DFT results

Calculations on LaLuCu₂O₂Te₂ (P4mm) with GGA-PBEsol yield a hole mass (harmonic mean over directions) of 0.346 m_e, a shear modulus (Hill average) of 22.19 GPa, a Young's modulus (Hill average) of 60.97 GPa, an elastic constant C11 of 161.6 GPa and an elastic constant C12 of 48.09 GPa. With HSE, we obtain for MgK₂ZnF₆ (Fm-3m) (remark: doubtful) a hole mass (harmonic mean over directions) of 4.418 m_e. Calculations on Na₂SrPbBr₆ (R3) with SCAN yield a hole mass (harmonic mean over directions) of 2.364 m_e. With mBEEF, we obtain for Ba2SbBr (R-3m) (remark: doubtful) a hole mass (harmonic mean over directions) of 0.931 m_e. With r²SCAN, we obtain for Rb2AcYS4 (P2/m) a hole mass (harmonic mean over directions) of 0.735 m_e. With rVV10, we obtain for LaHBrI (P6₃mc) a hole mass (harmonic mean over directions) of 1.385 m_e, a shear modulus (Hill average) of 15.74 GPa, a Young's modulus (Hill average) of 39.50 GPa, an elastic constant C11 of 74.08 GPa and an elastic constant C12 of 19.82 GPa. Calculations on YZn₃InO₆ (R3m) with GGA-PBEsol yield a hole mass (harmonic mean over directions) of 0.875 m_e, a shear modulus (Hill average) of 39.07 GPa, a Young's modulus (Hill average) of 106.0 GPa, an elastic constant C11 of 188.0 GPa and an elastic constant C12 of 117.9 GPa. Calculations on LaInS₂ (R-3m) with DFT-LDA yield a hole mass (harmonic mean over directions) of 0.334 m_e. With GGA-PBEsol, we obtain for Ge₄O₂SBr₂ (C2/m) a hole mass (harmonic mean over directions) of 0.669 m_e. Calculations on Ca₃GeO₅ (P-43m) with BLYP yield a hole mass (harmonic mean over directions) of 2.197 m_e, a shear modulus (Hill average) of 23.21 GPa, a Young's modulus (Hill average) of 64.16 GPa, an elastic constant C11 of 112.3 GPa and an elastic constant C12 of 79.66 GPa. Calculations on MnHfCl₆ (R-3) with HISS (remark: doubtful) yield a hole mass (harmonic mean over directions) of 1.353 m_e. With r²SCAN, we obtain for Cd4SSeTe2 (R3m) a hole mass (harmonic mean over directions) of 0.236 m_e. Calculations on Mg₂Zn₄SSe₂Te₃ (Pm) with r²SCAN (remark: doubtful) yield a hole mass (harmonic mean over directions) of 0.338 m_e. Calculations on Sc₄S₄TeSe (Imm2) with mTASK (remark: doubtful) yield a hole mass (harmonic mean over directions) of 4.016 m_e. Calculations on Ca₃Nb₂O₈ (C2/m) with GGA-PBEsol (remark: doubtful) yield a hole mass (harmonic mean over directions) of 2.391 m_e. Calculations on Li2BiIO6 (Fm-3m) with TASK yield a hole mass (harmonic mean over directions) of 0.537 m_e. Calculations on ScGa₂AlN₄ (Pmm2) with N12 (remark: doubtful) yield a hole mass (harmonic mean over directions) of 1.416 m_e. With r²SCAN, we obtain for Ca₃Te₂Se (Immm) a hole mass (harmonic mean over directions) of 0.378 m_e. With r²SCAN, we obtain for BaSrSe₂O₆ (R-3) a hole mass (harmonic mean over directions) of 2.276 m_e. Calculations on Al₃PAs₂ (I-4m2) with GGA-PBEsol yield a hole mass (harmonic mean over directions) of 0.268 m_e, a shear modulus (Hill average) of 41.84 GPa, a Young's modulus (Hill average) of 106.2 GPa, an elastic constant C11 of 141.1 GPa and an elastic constant C12 of 31.38 GPa. With DFT-LDA, we obtain for ZrTe2S6 (C2/m) a hole mass (harmonic mean over directions) of 0.333 m_e. Calculations on CsHS3 (P21) with GGA-PBEsol (remark: doubtful) yield a hole mass (harmonic mean over directions) of 2.542 m_e. Calculations on TlSbBr₆ (C2/m) with TASK (remark: doubtful) yield a hole mass (harmonic mean over directions) of 1.069 m_e. Calculations on Pb₄GeSe₃Te₂ (R3m) with optB88-vdW yield a hole mass (harmonic mean over directions) of 0.118 m_e.